Calculated properties

NaTlGeF6 [P312]
functional: r²SCAN
nearest-neighbour bond length d(Ge–F): 1.81 Å
nearest-neighbour bond length d(Na–F): 2.29 Å
nearest-neighbour bond length d(Tl–F): 2.80 Å

Y3NbO7 [C2221]
functional: r²SCAN
linear pressure coefficient of E<sub>g</sub>: -2.0 meV/GPa
theoretical dE_g/d ln V: 0.28 eV
bulk modulus of elasticity: 141 GPa

AuPd<sub>8</sub>Sb<sub>2</sub> [No. 12]
functional: r²SCAN
average interband ε₂ between 800 and 2500 nm: 41

W<sub>3</sub>CrO<sub>12</sub> [No. 1]
functional: r²SCAN
non-SOC r2SCAN band gap: 2.00 eV

Zr<sub>3</sub>Tl<sub>3</sub>LiS<sub>8</sub> [No. 166]
functional: r²SCAN
theoretical min. direct gap (incl. SOC): 0.98 eV

WCsOBr<sub>4</sub> [No. 5]
functional: HSE06
theoretical direct band gap: 1.77 eV

Bi<sub>2</sub>ZnRb<sub>4</sub> [No. 166]
functional: r²SCAN+rVV10
Bader partial charge averaged over Rb sites: 0.72 e
Bader partial charge averaged over Zn sites: -0.15 e
Bader partial charge averaged over Bi sites: -1.37 e

SrCCl [No. 12]
functional: r²SCAN + SOC
r2SCAN E<sub>g</sub> w/ SOC: 4.14 eV

WTi<sub>2</sub>P<sub>2</sub> [No. 127]
functional: r²SCAN
formation enthalpy: -0.9 eV atom⁻¹

Nb<sub>2</sub>O<sub>14</sub>S<sub>3</sub> [No. 33]
functional: r²SCAN
nearest-neighbour bond length d(S–O): 1.42 Å
nearest-neighbour bond length d(Nb–O): 1.68 Å

La<sub>2</sub>SrGe<sub>6</sub> [No. 191]
functional: r²SCAN
interband imaginary permittivity ε″ at 0.5 eV: 35
interband imaginary permittivity ε″ at 0.75 eV: 35
interband imaginary permittivity ε″ at 1 eV: 43
interband imaginary permittivity ε″ at 1.25 eV: 37
interband imaginary permittivity ε″ at 1.5 eV: 26
interband imaginary permittivity ε″ at 2 eV: 19

AuAgPd<sub>4</sub> [No. 13]
functional: r²SCAN
μ<sub>0M</sub>: 0.063 T
spin polarization ratio at the Fermi level: -51 %

Au<sub>3</sub>La<sub>2</sub>Ge [No. 69]
functional: r²SCAN
mean La Bader volume: 21.8 Å^3
mean Au Bader volume: 26.1 Å^3
mean Ge Bader volume: 22.9 Å^3

C<sub>7</sub>H<sub>3</sub>BrFNO<sub>3</sub> [No. 4]
functional: r²SCAN+rVV10
mean C Bader volume: 9.5 Å^3
mean H Bader volume: 5.3 Å^3
mean O Bader volume: 16.5 Å^3
mean N Bader volume: 6.7 Å^3
mean Br Bader volume: 35.1 Å^3
mean F Bader volume: 15.6 Å^3

Y6Sn2ON [Fm-3m]
functional: r²SCAN
Bader partial charge averaged over Y sites: 1.41 e
Bader partial charge averaged over Sn sites: -2.37 e
Bader partial charge averaged over O sites: -1.60 e
Bader partial charge averaged over N sites: -2.12 e

BiPrTl<sub>2</sub>S<sub>4</sub> [No. 10]
functional: r²SCAN+rVV10
mean atomic volume: 27 A^3/atom